First-principles data

According to r2SCAN meta-GGA, a Zn atom (bonded to 5 O; to 6 O without the defect; 2.90 Å from the defect) at interstitial H (charge -1; as H on metal; nearest metals Zn at 1.7 Å, In at 2.1 Å, Zn at 2.9 Å, Ga at 3.0 Å and In at 3.2 Å) in amorphous InGaZnO4 (remark: not checked against measurements; a learned potential made the glass; usually not the lowest form at this charge; includes a lasting rearrangement of the glass; without the cell's charged background, about 0.2 eV higher per unit of positive charge; with the core hole its sign may differ) has a Zn 1s BE shift (initial state only) vs. mean Zn BE of the defect-free film of -0.10 eV and an initial-state Zn 1s core-level binding energy shift relative to the same atom in the defect-free structure of 0.39 eV.